DFT results

Formula & Space group & Case & Theory & Magnetic moment [μB per atom] \\
\hline
Sc$_4$MnRu & Pmmn, No. 59 & on the lattice of Ti4MnRu & r2SCAN meta-GGA & 0.43 \\
Pd$_5$Co$_2$Sn & I4/mmm, No. 139 & - & DFT-LDA & 0.55 \\